Computed values

Q: What does r²SCAN give for RbNa(BF4)2 in R-3m?
A: The ab-plane effective electron mass is 0.58 m_e and the electron effective mass me* along the c direction is 0.61 m_e.

Task: estimate the r²SCAN result for Rb6Ge2O7 in P21/c.
Answer: effective electron mass at 16° to the ab-plane normal 0.40 m_e, effective mass mn* for electrons 16° away from the a axis 0.42 m_e and electron effective mass along b 0.43 m_e